1. GePtS2Se2 (#10), 2D form, 2 layers: rVV10 theoretical band gap 0.87 eV
2. Ti2GaAl (#65), neutral Al vacancy defect (VAl), 32-atom cell, from the pure elements: PBE ΔEf 2.47 eV
3. Ga4TeSe3 (#156), Br on the Se site (BrSe) (site 2 of 3), 1 in 12: PBE+D3(BJ) cell length a 3.880 Å, c-axis lattice parameter 16.10 Å, mean dopant-site bond length (CN = 3) 2.683 Å, change in average atomic volume 0.604 %
4. LiTiO2 (I41/amd), neutral Li-on-Ti antisite, 32-atom cell, from the pure elements: PET-OMat-S (machine-learned potential) ΔEf 0.17 eV
5. WMoN2 (Pnnm), (100) surface, 9.9 Å film: PBE E_vac − EF 4.42 eV
6. dicobalt phosphide (#139), neutral P vacancy defect (VP), under +1.5% of biaxial strain in the (001) plane, 24-atom cell, Co-rich: r²SCAN+rVV10 (remark: doubtful) ΔEf 4.58 eV
7. Pt2SSeTe2 (#156), 2D form, 3 layers: PBE+D3(BJ) cleavage energy Ecl 0.86 J/m²
8. Bi3SbTe6, neutral Te vacancy defect (VTe) (site 1 of 6) in a sheet, 20-atom cell, from the pure elements: PBEsol ΔEf 1.30 eV
9. Sn2Pt2S3Se3Te2 (Pm): PBEsol enthalpy of formation -0.36 eV/atom
10. NbW2MoS8 (#187), P on the S site (PS) (site 1 of 4), 1 in 24: MACE-MPA-0 (machine-learned potential) (remark: doubtful: it includes the strain energy of another functional's geometry) substitution energy 1.32 eV
11. LaTaO4 (Cmc21): PBEsol theoretical largest gap near EF 3.333 eV, theoretical gap between the highest occupied and lowest unoccupied levels 3.333 eV
12. Ta2NbAlCN3 (#25): r2SCAN average bond length from Ta to its 6 closest atoms 2.185 Å
13. ScTiH4 (R-3m), neutral Ti vacancy, 24-atom cell, from the pure elements: PBEsol ΔEf 3.14 eV
14. In2ClBr (#38), 2D form, 1 layer: rev-vdW-DF2 hole effective mass mh* harmonically averaged over directions 0.597 mₑ
15. MoSeTe (P63mc), sheet, 3 layers: rev-vdW-DF2 theoretical minimum direct band gap 0.229 eV
16. PdTeSe (P3m1), (11-20) surface, 5.9 Å film: PBE specific surface energy 0.53 J/m²
17. WTiC2 (R-3m), (11-20) surface, 9.1 Å film: PBEsol specific surface energy 3.30 J/m²
18. TiMoAl4 (#38), neutral Al vacancy defect (VAl) (site 2 of 4), under -1% of biaxial strain in the (010) plane (on the ordered crystal's own axes), 36-atom cell: AM05 average DOS within approximately ±0.4 eV of the Fermi level 0.613 states/eV per atom
19. PtNiAl3 (P3m1): LDA average DOS within approximately ±0.2 eV of the Fermi level 0.217 states/eV per atom
20. InGaScAlO6 (Cm): SevenNet-0 (machine-learned potential) shear sound speed (polycrystalline) 3.498 km s⁻¹, Debye temperature from elastic constants 506.2 K
21. MoCrC2 (#194), Hf on the Mo site (HfMo), 1 in 8: r2SCAN average DOS within approximately ±0.4 eV of the Fermi level 0.383 states/eV per atom
22. PbSn4SeTe4 (#107), (100) surface, 6.8 Å film: PBE EA 4.14 eV
23. Li2ZnSnS4 (#82), Ga on the Sn site (GaSn), 1 in 4: SevenNet-0 (machine-learned potential) substitution energy -0.18 eV
24. boron nitride (#187), 2D form, 2 layers: HSE06 (remark: doubtful) ionization potential 6.68 eV
25. vacancy-ordered double perovskite cesium hexachlorostannate, (111) surface, 6.0 Å film: PBEsol ionization potential 6.83 eV
26. Zr2CSn MAX phase, Sc on the Zr site (ScZr), 6.25% Sc: r2SCAN cell length a 3.381 Å, c-axis lattice parameter 14.63 Å, mean dopant-site bond length (CN = 3) 2.325 Å, change in average atomic volume 0.071 %
27. GeBiSbTe4 (#160): HSE06 (remark: doubtful: the step to a band edge, which was taken from another method's bands, may not hold here) theoretical band gap 0.37 eV; vs experiment: GeBiSbTe4 (trigonal, R-3m): band gap = 0.2 eV
28. gallium selenide, neutral Ga vacancy defect (VGa) in a sheet, 36-atom cell: PBEsol thickness between the outermost atoms 5.056 Å, average displacement of first-nearest-neighbor atoms away from the defect site -0.659 Å, maximum host-atom displacement Δr_max 1.183 Å
29. Cr3Si-type trimolybdenum silicide: LDA average DOS within approximately ±0.4 eV of the Fermi level 0.492 states/eV per atom
30. TaNbN2 (#187): PBE bulk modulus B 327 GPa
31. NaSrIn3P4 (#215), neutral antisite P on the In sublattice (PIn), 36-atom cell: PBEsol theoretical gap between the highest occupied and lowest unoccupied levels 0.024 eV
32. C40 tantalum digermanide: PBE average DOS within approximately ±0.4 eV of the Fermi level 0.335 states/eV per atom